Simulation summary

* amorphous HfO₂ surface at a coverage of 6.7 OH per nm², surface O atom (bonded to Hf, and to Zr of the adsorbate; level with the adsorbate-free surface's top heavy atom) beside the adsorbed product of the step O-H* + ZrCl4 → O-ZrCl3* + HCl, coverage 0.84 per nm²: r2SCAN+rVV10 (remark: one small patch, and a learned potential made the glass; the product may have lower forms) interatomic distance between bonded O and Hf atoms 2.05 Å, surface–adsorbate O–Zr bond length 1.86 Å